{"compound": "LiLa2AuO2Te2", "space_group": "#115", "method": "HSE06", "calculated bandgap [eV]": 2.07}
{"compound": "ordered NaGa0.5Al0.5O2", "space_group": "#82", "method": "MACE-MPA-0 (machine-learned potential)", "ΔEf [eV/atom]": -2.35}
{"compound": "LaInF6", "space_group": "#225", "method": "PET-MAD-S 1.6 (machine-learned potential)", "mean atomic volume [Å^3/atom]": 21.5}
{"compound": "rock-salt ScS", "space_group": "Fm-3m", "method": "optB86b-vdW", "remark": "without LO-TO splitting", "highest-frequency Γ mode without LO–TO splitting [cm⁻¹]": 320}
{"compound": "L10 NiFe", "space_group": "#123", "system": "+1% biaxial strain in the (110) plane", "method": "HSE06", "remark": "doubtful: it relaxed to a cell whose proportions differ from the given one's by over 8%", "minimum optical phonon frequency ω_min at the Γ point (imaginary modes negative) [cm⁻¹]": 207.7}
{"compound": "copper(I) tetrabromoaluminate", "space_group": "#82", "method": "MS-PBEl", "remark": "doubtful: it includes the strain energy of another functional's geometry", "ΔEf [eV/atom]": -0.85}
{"compound": "LaTiPd2", "space_group": "P4/mmm", "method": "MACE-MPA-0 (machine-learned potential)", "K0 [GPa]": 87}
{"compound": "B33 HfPt", "method": "OFR2", "N(E) within ~0.2 eV of EF [states/eV per atom]": 0.455, "mean Fermi speed [10⁵ m/s]": 4.329}
{"compound": "Ba2LaSbO6", "space_group": "#225", "method": "OFR2", "calculated bandgap [eV]": 4.34}
{"compound": "Ga2AlP2Sb", "space_group": "I-4m2", "system": "at 4.5 GPa", "method": "HSEsol", "calculated bandgap [eV]": 1.28}
{"compound": "ordered AlP0.2As0.8", "space_group": "#119", "method": "PBEsol+D3(BJ)", "mean atomic volume [Å^3/atom]": 21.8}
{"compound": "CaAg3Al2", "space_group": "Cmmm", "method": "PBEsol", "longitudinal sound velocity vl (polycrystalline) [km/s]": 4.808, "isotropic aggregate VS [km/s]": 2.644, "Debye temperature from elastic constants [K]": 328.5}